Simulation summary

transition-state theory on r²SCAN+rVV10 predicts that the reaction Si-O + NH3 → Si-NH2 + H-O of one molecule with one Si-O bond in Zn2SiO4 (amorphous) (one representative site: d(Si–O) = 1.61 Å, attacked Si neighbors 4 O, leaving O neighbors 1 Si + 2 Zn, ∠Si–O–X = 108°, 143° from this bond) (remark: not checked against measurements; a learned potential made the glass; other bonds change too; may be several orders of magnitude too high; the search is unsure in glasses with a metal; includes the molecule's move from another atom, where it may react more easily; the attacked bond doesn't fully break; no tunnelling or back reaction) has a log₁₀ k (k in s⁻¹, from the reactant complex, 25 °C) of -15.1.
BEEF-vdW + harmonic transition-state theory on rescaled rev-vdW-DF2 geometries and vibrations predicts that diffusion of subsurface O toward the Si/Ti-terminated Ti5Si3(0001) surface (10.4 at./nm² of adsorbed O (5 per simulation cell), weakest-bound atom migrating from the deeper (2.15–4.3 Å) to the shallower (≤ 2.15 Å) subsurface region, most stable site in each, others as surface spectators) (remark: not checked against measurements) has a log10 k (k in s⁻¹) at 200 °C of -15.5, a log10 k (k in s⁻¹) at 300 °C of -10.6 and a log10 k (k in s⁻¹) at 400 °C of -7.1.
transition-state theory on r²SCAN+rVV10 gives the reaction Si-H + H2 → Si-H + H2 of one molecule with one Si-H bond in hydrogenated amorphous silicon carbonitride (SiCN:H) with 21% H (modelled as Si46N32C26H28) (at one 1.49 Å bond picked as typical, with the attacked Si bonded to 1 H, 1 N and 2 C, and the leaving H to 1 Si) (remark: not checked against measurements; the glass is a bond-switching model; other bonds change too; this glass's gap and easiest reactions may be those of defects; no tunnelling or back reaction) a log₁₀ k (k in s⁻¹, from the reactant complex, 400 °C) of -5.8, a log10 per-bond rate (s⁻¹, equilibrated with 1 bar of gas, 400 °C) of -12.6, a log₁₀ k (k in s⁻¹, from the reactant complex, 900 °C) of 1.5 and a log10 per-bond rate (s⁻¹, equilibrated with 1 bar of gas, 900 °C) of -4.4.
transition-state theory on r²SCAN+rVV10 predicts that the reaction La-O + H2 → La-H + H-O of one molecule with one La-O bond in amorphous LaAlO3 (at one 2.79 Å bond picked for a low transition state, with the attacked La bonded to 6 O, and the leaving O to 4 La at angles of 87°, 127° and 130° to the bond) (remark: not checked against measurements; a learned potential made the glass; may be several orders of magnitude too high; the search is unsure in glasses with a metal; the attacked bond doesn't fully break; no tunnelling or back reaction) has a log₁₀ k (k in s⁻¹, from the reactant complex, 25 °C) of 6.6 and a log10 per-bond rate (s⁻¹, equilibrated with 1 bar of gas, 25 °C) of 0.4.